formula & symmetry & case & method & remark & result \\
\hline
TiS2 & - & sheet, on the lattice of TiSe2 & rSCAN & - & E_vac − E_CBM 5.8 eV \\
trigonal MgZn3O4 & P3m1 & at 9 GPa & PBEsol & - & V/N 11 Å^3/atom \\
tetragonal Ba2YTaO6 & P4/mmm & - & LDA & - & electron band mass 0.57 m0 \\
monoclinic RuFeS4 & P2/m & - & MACE-MPA-0 (machine-learned potential) & without LO-TO splitting & maximum zone-center phonon frequency (no LO-TO splitting) 390 cm⁻¹ \\